First-principles data

Q: What does rMS-RPBEl give for Co4NbSc in F-43m?
A: The formation enthalpy is -0.16 eV/atom.